Relaxed structures from a DFT study of the gas-phase ligand exchange NbCp(CO)4 + AlH3 → NbH(CO)4 + AlH2Cp

They can include metastable forms and fragments. Learned potentials proposed many of the starting structures.

A free molecule (4 C, 1 H, 1 Nb and 4 O atoms, singlet), relaxed in ωB97X-D3(BJ):
10
pbc="F F F"
Nb 0.405 -0.705 0.314
C -0.701 0.713 1.291
O -1.306 1.537 1.815
C -0.41 0.368 -1.171
O -0.874 0.98 -2.032
C 1.962 0.614 0.899
O 2.768 1.381 1.16
C -1.15 -2.042 -0.372
O -2.005 -2.66 -0.807
H 1.31 -0.184 -1.097

A free molecule (4 C, 1 H, 1 Nb and 4 O atoms, triplet), relaxed in ωB97X-D3(BJ):
10
pbc="F F F"
Nb 0.501 -0.176 0.166
C 1.108 0.951 -1.564
O 1.299 1.575 -2.498
C -0.689 -1.097 1.702
O -1.422 -1.533 2.46
C -0.002 -1.812 -1.137
O -0.381 -2.616 -1.851
C 0.42 1.666 1.275
O 0.259 2.66 1.81
H -1.093 0.384 -0.362

The reactants' complex (1 Al, 9 C, 8 H, 1 Nb and 4 O atoms, singlet), relaxed in ωB97X-D3(BJ):
23
pbc="F F F"
Nb -0.663 -0.635 0.009
C -1.582 1.138 1.351
H -2.513 1.636 1.081
C -1.461 0.016 2.214
H -2.281 -0.502 2.711
C -0.082 -0.308 2.322
H 0.339 -1.112 2.925
C 0.657 0.62 1.529
H 1.74 0.656 1.414
C -0.273 1.516 0.927
H -0.018 2.353 0.277
C 0.59 -0.396 -1.529
O 1.377 -0.171 -2.375
C -1.843 -0.037 -1.631
O -2.449 0.308 -2.535
C 0.536 -2.367 -0.061
O 1.215 -3.283 -0.115
C -2.059 -2.224 -0.224
O -2.817 -3.071 -0.325
Al 2.796 1.343 -2.04
H 3.441 0.709 -0.721
H 1.753 2.531 -1.797
H 3.599 1.28 -3.408

An intermediate (1 Al, 9 C, 8 H, 1 Nb and 4 O atoms, singlet), relaxed in ωB97X-D3(BJ):
23
pbc="F F F"
Nb 0.126 -0.573 -0.861
C -0.369 1.251 2.024
H -0.955 1.639 2.865
C 0.653 0.253 2.14
H 0.748 -0.463 2.958
C 1.522 0.373 1.045
H 2.464 -0.165 0.932
C 1.06 1.474 0.23
H 1.592 1.929 -0.606
C -0.106 1.986 0.814
H -0.684 2.837 0.451
C 1.964 -0.54 -1.864
O 2.964 -0.556 -2.423
C -0.155 0.321 -2.7
O -0.287 0.832 -3.717
C 0.767 -2.528 -1.055
O 1.149 -3.603 -1.17
C -1.332 -1.657 -1.89
O -2.138 -2.251 -2.444
Al -2.048 0.086 1.45
H -3.165 1.083 0.92
H -1.434 -0.825 0.243
H -2.335 -0.904 2.659

A free molecule (4 C, 1 H, 1 Nb and 4 O atoms, singlet), relaxed in ωB97X-D3(BJ):
10
pbc="F F F"
Nb 0.464 0.71 0.044
C 0.902 -1.11 0.819
O 1.123 -2.153 1.254
C 1.41 0.4 -1.87
O 1.851 0.143 -2.89
C -0.503 0.939 1.901
O -1.081 0.972 2.89
C -1.445 0.511 -0.604
O -2.531 0.369 -0.962
H -0.189 -0.782 -0.582
